r²SCAN ΔSCF on r²SCAN+rVV10 geometries predicts that an N atom (in C8H25N4Zr; bonded to 2 C and Zr; one of 2 alike) of reacted Zr(NMe2)4 (turned into C8H25N4Zr (with H from the slab, on Ga and O)) on a-InGaZnO$_{4}$ (6.9 OH/nm²) (adsorbate coverage of 0.86 per nm²) (remark: its lab check passed, but had no case like this; one small patch, and a learned potential made the glass; the surface is metastable, as it has a lower form; other products may be lower) has a N 1s binding energy (referenced to the vacuum level of the adsorbate-free surface, calibrated to one measured line) of 402.26 eV. r²SCAN+rVV10 gives CF3COOH adsorbed on Mo(110), with half a layer of O in threefold hollows (2×1) (coverage 0.89 per nm², reacted: split into C2O2F3 (on Mo) and H (on Mo), 1 O-H bond opened) (remark: not checked against measurements; other products may be lower) a reactive chemisorption energy, gas-phase reference (negative = exothermic) of -1.67 eV. DFT-r2SCAN predicts that an In atom (bonded to 5 O at 2.06 to 2.34 Å) in amorphous oxide of In and Ga in the atomic ratio 1:2 (quenched sample no. 1, free of defects) (remark: such values missed their lab check, which had only other elements; a learned potential made the glass) has a ¹¹⁵In NQCC (C_Q) of -171 MHz and a quadrupolar asymmetry of 0.43. LAK on r²SCAN geometries predicts that a Ga atom (neighbours O at 1.81, 1.86, 1.86 and 1.88 Å; nearest metal In at 3.02 Å; 4.84 Å from the defect) at an O vacancy holding two H (charge +1; as H2; the missing O was bonded to 1 In, 2 Ga and 1 Zn; nearest metals Ga at 2.1 Å, Ga at 2.3 Å, In at 2.4 Å, Zn at 2.8 Å and Ga at 3.4 Å) in amorphous In-Ga-Zn oxide (In:Ga:Zn = 2:3:1) (remark: a learned potential made the glass; this form is never the stable one in HSE06) has a s-like net spin within the atom's PAW radius of 0.005 electrons, an atomic p spin population (PAW sphere) of 0.005 electrons and a d-orbital spin population in the atom's PAW sphere of 0.001 electrons. ωB97M-V/C-PCM//B3LYP-D4 predicts that the oxidation of the Si-Ge bond in the SiGe cluster model Si(GeH$_{3}$)$_{3}$-GeH$_{3}$ by aqueous peracetic acid (3 additional explicit water molecules, 1 M etchant, single-step oxidation) (remark: this method missed its lab check; ωB97M-V's barriers for Ge and SiGe are far above those from measured etch rates) has a maximum Gibbs energy rise from the reactants or any minimum to a later transition state at 25 °C of 138.7 kJ/mol and a log₁₀(k$_{TST}$/s⁻¹) per bond (25 °C, [etchant] = 1 M) of -11.5. RPBE//rev-vdW-DF2 predicts that the splitting of Al(C$_{2}$H$_{5}$)I$_{2}$* into AlI$_{2}$* and C$_{2}$H$_{5}$* on the Al$_{3}$Ti(110) surface with aluminum as the outermost layer (remark: this method puts whole depositions too far uphill) has a ΔE$_{rxn}$ (species adsorbed separately) of 0.06 eV. HSE06 on r²SCAN+rVV10 geometries predicts that antipolar o-HfO$_{2}$ (Pbca) containing 6.25% La and 3.12% Ce on a cation basis plus compensating V_O on 1.56% of the O sublattice (fully relaxed Hf$_{29}$La$_{2}$CeO$_{63}$ supercell, one special quasi-random structure) (remark: not checked against measurements) has an energy relative to the polar orthorhombic Pca2_1 phase of -5.5 meV per formula unit. DFT-PBEsol gives wurtzite AlN with Lu on 8.33% of the cation sites ((0001) film at -3% biaxial strain, one quasi-random Al44Lu4N48 cell) (remark: not checked against measurements) a cell parameter a of 3.070 angstrom and a unit-cell parameter c of 5.123 angstrom. B2GP-PLYP-D3(BJ)//ωB97X-D3(BJ) predicts that the gas-phase dissociative ionization e⁻ + InMe2(OSiMe3) → InMe2⁺ + OSiMe3 + 2 e⁻ (remark: not checked against measurements) has a minimum energy thermochemically required for the reaction at 0 K of 10.10 eV. LAK on r²SCAN geometries predicts that an O atom (bonded to 1 In and 3 Zn; 3.83 Å from the defect) at interstitial H (charge +1; as a hydroxyl; nearest metals Zn at 2.4 Å, Zn at 2.5 Å, Zn at 2.5 Å, Zn at 2.6 Å and Zn at 2.7 Å) in amorphous oxide of In and Zn in the atomic ratio 1:5 (remark: such values missed their lab check; a learned potential made the glass; includes a lasting rearrangement of the glass) has an oxygen-17 quadrupolar coupling C_Q of 1.44 MHz. B2GP-PLYP-D3(BJ)//ωB97X-D3(BJ) predicts that gaseous Mo(CO)(PF3)⁺ (sextet, cation of: carbonyl(trifluorophosphine)molybdenum) (remark: a ground state's spin is unsure) has an electronic energy of the quartet relative to the sextet of 0.11 eV. r²SCAN+rVV10 gives RuO4 adsorbed on a full inhibitor layer of aniline (bound by aniline → C6H6N* + ½ H2; 5.4 per nm²) on bare Cu(111) (1.48 nm² cell) a nearest-neighbor distance from the molecule's O to inhibitor H of 2.44 angstrom, a vertical position of the precursor's Ru atom relative to the topmost non-hydrogen atom of the unperturbed layer, positive above of 3.1 angstrom and a Bader net charge of the adsorbate of -0.40 e. DFT-PBEsol predicts that BaZrO$_{3}$ (perovskite) (monodomain P-1 phase under (111) epitaxial strain of 0%, referred to pseudocubic axes a ≤ b ≤ c, fixed-strain response at 0 K) (remark: not checked against measurements; its symmetry isn't settled) has a minimum principal static relative permittivity of 51.9, a median eigenvalue of the static permittivity tensor ε$_{s}$ of 57.2 and a largest eigenvalue of the static dielectric tensor of 58.0. DFT-r2SCAN gives a Ga atom (bonded to 4 O; 1.90 Å from the defect) at an O vacancy (charge 0; the missing O was bonded to 1 In and 2 Ga; nearest metals Ga at 1.6 Å, Ga at 1.9 Å, In at 2.0 Å, Ga at 3.2 Å and In at 3.2 Å) in amorphous oxide of In and Ga in the atomic ratio 3:1 (remark: not checked against measurements; a learned potential made the glass; with the core hole its sign may differ) an initial-state gallium 1s core-electron binding energy minus its mean value in the film without defects of 0.71 eV and a Ga 1s BE shift (initial state only, same atom, defective minus pristine) of 0.39 eV. HSE06 + Boltzmann transport with a constant relaxation time predicts that cesium (P6$_{3}$/mmc) (relaxed using the r2SCAN functional) (remark: the same calculation in r2SCAN missed its lab check on Hall coefficients for a constant mean free path) has an ordinary low-field Hall coefficient R$_{H}$ for B ∥ a at 295 K (negative for electrons) of -7.64 ×10⁻¹⁰ m³/C, an ordinary Hall resistivity per unit field ρ$_{H}$/B at 295 K for weak B along c (negative for electron-like conduction) of -7.06 ×10⁻¹⁰ m³/C and an ordinary Hall coefficient R$_{0}$ in the weak-field limit at 295 K, averaged over directions (negative for electron-like carriers) of -7.45 ×10⁻¹⁰ m³/C. rev-vdW-DF2 gives the reaction W((CH3)3CN)2* → W(CH3C(CH2)(CH3)N)((CH3)3CN)* + H* on Si-terminated tetragonal WSi2(112) a transition-state C–H bond length for the bond being broken of 1.50 angstrom, a ν‡ (magnitude of the imaginary frequency, fixed slab) of 1331 cm^-1, a net Bader charge of the adsorbate at the transition state of -0.89 e and a ZPE correction to the forward barrier of -0.18 eV. LAK ΔSCF on r²SCAN geometries predicts that an O atom (bonded to 3 Hf at 2.10 to 2.21 Å and 1 Ti at 2.23 Å; 2.1 Å into the monoclinic HfO2(010) from the electrode's outer plane) in a stack of TiN(001)/HfO$_{2}$(010)/TiN(001) heterostructure with HfO$_{2}$ in the monoclinic phase (remark: atoms' shifts narrowly missed their lab check; one small model of the interface; the stack has a lower, rebuilt form; the shift's zero is unsure by a few tenths of an eV) has a core-level shift (CLS) of O 1s from its mean binding energy in (010)-oriented monoclinic HfO$_{2}$ between 3 and 5.5 Å from the metal of 0.23 eV. RPBE//r²SCAN+rVV10 gives the etch step (*Si)2(*SiF)GeF + F(g) → (*Si)2GeF2 + *SiF• (F• breaking the Ge-Si dimer bond, from the Ge side) on (100)-(2×1) Si$_{0.5}$Ge$_{0.5}$ with one F on each dimer atom (Ge site with initial d(Ge–F) = 1.74 Å and d(Ge–Si) = 2.40, 2.41, 2.46 Å, 1.22 nm² supercell) (remark: not checked against measurements; one random arrangement of the alloy) a reaction energy from the separated reactants to the product of -2.80 eV. RPBE//rev-vdW-DF2 gives the reaction Ru(acac)2(CO)2(g) + 3 AlH3(N(CH3)3)(g) → Ru(s) + 3 AlH2(acac)(g) + 3/2 N(CH3)3(g) + 3/2 HCN(g) + 4 H2(g) (acac: acetylacetonate) (remark: this method missed its lab check, putting depositions too far uphill) a reaction energy (electronic) of -1.48 eV, a Gibbs free energy of reaction at 200 °C and 1 bar partial pressure of each gas of -6.28 eV, a Gibbs free energy of reaction at 300 °C and 1 bar partial pressure of each gas of -7.10 eV and a Gibbs free energy of reaction at 400 °C and 1 bar partial pressure of each gas of -7.94 eV. DFT-PBEsol gives Gd,F-codoped polar orthorhombic ZrO$_{2}$ (Pca2₁) with Gd on 3.12% of cation sites and F on 1.56% of anion sites (zero stress, single Zr$_{31}$GdO$_{63}$F SQS, single domain, axis 1 ∥ long axis, axis 3 ∥ P (fluorite reference)) (remark: not checked against measurements) an elastic constant C$_{44}$ of 80 GPa, an elastic constant C$_{55}$ of 82 GPa and an elastic constant C$_{66}$ of 117 GPa. r²SCAN+rVV10 predicts that a surface Si atom (bonded to 3 Co, and to N of the adsorbate; 0.2 Å above the adsorbate-free surface's top heavy atom) beside intact adsorbed Co(CO)3(NO) on CoSi$_{2}$(111) without adsorbates, its outer trilayer consisting of one Co plane between two Si planes (adsorbate coverage of 0.91 per nm²) (remark: at best metastable, as a reacted form is lower) has a shortest Si–Co bond of 2.22 angstrom, a longest Si–Co bond of 2.38 angstrom and a substrate–adsorbate bond distance d(Si–N) of 1.87 angstrom. optB88-vdW//rev-vdW-DF2 gives the reaction NH* → H* + N* on Si/Ti-terminated C54-TiSi2(131) (axes a < b < c) (remark: not checked against measurements) a ΔE$_{rxn}$ (species adsorbed separately) of 0.21 eV. r²SCAN+rVV10 gives La-doped, O-deficient anatase TiO$_{2}$ (2 La_Ti + 1 V_O in 24 f.u.) (lowest-energy config. found, stress = 0, s.g. Pmm2) (remark: not checked against measurements; the anatase cell is partly reconstructed; its symmetry isn't settled) a CN_eff(La) of 7.5, a maximum atomic displacement of La relative to its ideal position of 2.05 angstrom and a maximum atomic displacement of O relative to its ideal position of 1.17 angstrom. PBEsol on r²SCAN geometries predicts that an extra Al atom in hydrogenated amorphous silicon carbonitride (SiCN:H) with 39% H (mean over cells' lowest sites) (remark: not checked against measurements; the glass is a bond-switching model; inside a band) has a trap level E$_{t}$ − E$_{v}$ (+1/+3) of -0.27 eV.